N₃Ta₂V [No. 155]; rev-vdW-DF2; heat of formation: -1.33 eV per atom